DFT results

When an In atom (bonded to 5 O; 3.83 Å from the defect) at interstitial H (charge -1; as H on metal; nearest metals In at 1.7 Å, Zn at 2.5 Å, Ga at 2.7 Å, Ga at 2.7 Å and Ga at 3.6 Å) in a-InGaZnO4 model prepared by cooling at 3 K/ps is calculated with r2SCAN (remark: not checked against measurements; a learned potential made the glass; usually not the lowest form at this charge; includes a lasting rearrangement of the glass; without the cell's charged background, about 0.2 eV higher per unit of positive charge; with the core hole its sign may differ), the In 1s binding energy shift in the initial-state approximation, relative to the In mean in the pristine film is 0.36 eV and the initial-state In 1s core-level binding energy shift relative to the same atom in the defect-free structure is -0.10 eV.